DFT results

| Formula | Symmetry | System | Functional | Remark | Result |
|---|---|---|---|---|---|
| FrNiBr3 | P6_3/mmc | neutral Fr vacancy defect, pure-element reservoirs, 30-atom supercell | r2SCAN | - | energy of formation 4.8 eV |
| Fe12Pd3Pt | Im-3m | - | r2SCAN | - | magnetic moment 2.3 Bohr magnetons per atom |
| (010)-oriented Sc2In2GaN5 surface | Immm | 9.1 Å thick film | optB88-vdW | doubtful: it includes the strain energy of another functional's geometry | surface energy σ 1.0 J/m² |
| PtZnCo7 | Imm2 | - | PBEsol | - | density of states within about 0.4 eV of the Fermi energy 1.063 states/eV per atom; spin polarization around the Fermi energy -55.13 %; largest on-site spin moment 1.610 μ_B |
| SrTeO4 (strontium tellurate) | Pbcn | (100) surface plane, 8.4 Å thick film | HISS | - | calculated electronic band gap 4.1 eV |
| PtTe2 | P63mc | sheet, 1 layer | HISS+SOC | - | ionization potential 4.7 eV |
| Cs2Li3At5 | C2/m | - | PET-MAD-S 1.6 (machine-learned potential) | doubtful: it relaxed to a cell whose proportions differ from the given one's by over 8% | lowest Γ-point phonon frequency excluding acoustic modes (imaginary reported as negative) -51.77 1/cm |
| HfMn2Pt9 | P4/mmm | neutral Pt vacancy defect (site 4 of 4), calculated in a cell of 24 atoms | mBEEF | - | density of states within about 0.4 eV of the Fermi energy 0.649 states/eV per atom; spin polarization around the Fermi energy 19.05 %; total spin moment ms of the cell 17.63 μ_B; largest on-site spin moment 4.179 μ_B |
| RuIr3 | P6_3/mmc | substitutional Co on the Ru site, 1 of 6 replaced | r2SCAN | - | a 5.444 Å; lattice constant c 4.354 Å; average distance from the dopant site to its 12 nearest neighbors 2.693 Å; lattice volume change on a per-atom basis -0.568 % |
| (110)-oriented Ti2NbCo surface | P4/mmm | 6.4 Å thick film | PBEsol | - | surface energy σ 2.3 J/m² |
| At2Br | C2 | - | LDA | - | ΔHf -0.4 eV per atom |
| SrGe2 (strontium digermanide) | R-3m | neutral Ge vacancy defect (site 2 of 2), 24-atom cell, Ge-rich growth conditions | SG4 | doubtful | energy of formation 0.9 eV |
| Sc4IrCoNi2 | R-3m | - | BEEF-vdW | - | density of states within about 0.4 eV of the Fermi energy 0.633 states/eV per atom |
| MgScRhZn | F-43m | substitutional Pt on the Rh site, 1 of 8 replaced | OFR2 | doubtful: it includes the strain energy of another functional's geometry | ΔE_sub -1.0 eV |
| H2NiSeO5 | C2/c | neutral O vacancy (next to 2 H), 36-atom cell, from the pure elements | PBEsol | - | energy of formation 4.3 eV |
| Sc4Rh2PdZn | R-3m | neutral Rh on the Pd site, pure-element reservoirs, 32-atom supercell | r2SCAN+SOC | doubtful: it includes the strain energy of another functional's geometry | energy of formation -0.4 eV |
| Zr4Co7Ge6 | Im-3m | substitutional Pb on the Ge site, 1 of 12 replaced | HSE06 | - | density of states within about 0.4 eV of the Fermi energy 0.412 states/eV per atom |
| (11-20)-oriented PtPd3 surface | P-6m2 | 4.1 Å thick film | HSE06 | - | density of states within about 0.2 eV of the Fermi energy 1.221 states/eV per atom |
| PdSeO3 | - | sheet | PBEsol | - | E_vac − E_CBM 4.3 eV |
| SrZnBiH | P3m1 | - | r2SCAN+D4 | - | calculated minimum direct band gap 0.871 eV |
| Mg3HfPd4 | P4/mmm | - | MS-PBEl | - | density of states within about 0.2 eV of the Fermi energy 0.483 states/eV per atom |
| (100)-oriented MgPt5Ag2 surface | I4/mmm | 9.8 Å thick film | r2SCAN | - | calculated electronic band gap 0.0 eV |
| La2GaSi5 | Amm2 | - | PBEsol | - | ΔHf -0.5 eV per atom |
| (001)-oriented YZn2Ge2 surface | Cmcm | 6.0 Å thick film | PET-MAD-S 1.6 (machine-learned potential) | - | surface energy σ 1.2 J/m² |
| Nb2RhAl3 | P6_3/mmc | neutral Rh vacancy defect, calculated in a cell of 36 atoms | r2SCAN+D3(BJ)-ATM | - | density of states within about 0.4 eV of the Fermi energy 0.583 states/eV per atom |
| MoRu6Al5 | Immm | - | r2SCAN | - | a 4.250 Å; b-axis length 6.004 Å; lattice constant c 12.72 Å; calculated density 8.569 g/cm³; nearest-neighbor distance averaged over all atoms 2.592 Å; minimum interatomic distance 2.588 Å |
| Sn3SiGe4C8 | Fmm2 | - | PET-OMat-S (machine-learned potential) | - | polycrystalline longitudinal sound velocity 7.169 km s⁻¹; aggregate shear-wave velocity VS 4.443 km s⁻¹; θD from elastic constants 613.4 K |
| CaCoMnGe2 | I-4m2 | - | PBEsol+DMFT | - | maximum PM-phase persistent d-shell moment 2.293 μ_B; max. d-shell μ_inst 2.806 μ_B |
| (10-10)-oriented WCo4Al surface | P-3m1 | 4.0 Å thick film | BLYP+SOC | - | density of states within about 0.2 eV of the Fermi energy 1.413 states/eV per atom; largest on-site spin moment 1.387 μ_B; highest atom-resolved orbital moment mL in absolute value 0.100 μ_B |
| (010)-oriented Hf3Se surface | Cmcm | 10.2 Å thick film | N12 | - | WF 3.5 eV |
| Mo2SSeTe2 | Pm | - | DSH | - | calculated widest band gap in the vicinity of the Fermi level 1.069 eV; calculated E_LUMO − E_HOMO 1.069 eV |
| TiSe (titanium(II) selenide) | P-6m2 | substitutional S on the Se site, 1 of 18 replaced | GFN1-xTB (tight binding) | - | density of states within about 0.4 eV of the Fermi energy 3.140 states/eV per atom |